First-principles data

At the HSE06 on r²SCAN geometries level, an In atom (bonded to 5 O; 3.52 Å from the defect) at an O vacancy (charge +2; the missing O was bonded to 1 In, 1 Ga and 1 Zn; nearest metals In at 2.2 Å, Zn at 2.7 Å, Ga at 2.8 Å, Zn at 3.0 Å and Zn at 3.2 Å) in reduced-density amorphous InGaZnO4 (ρ = 5.24 g cm⁻³) (remark: such values missed their lab check, which had only other elements; a learned potential made the glass; the sign means little, as η is near 1) shows a quadrupole coupling C_Q of ¹¹⁵In of 155 MHz.